Calculated properties

Task: estimate the DFT-PBEsol result for Cd2H3F [Pn-3m] (remark: doubtful: it includes the strain energy of another functional's geometry).
Answer: energy relative to the composition-weighted average of CdF2 and CdH2 in their Fm-3m forms 0.874 meV/atom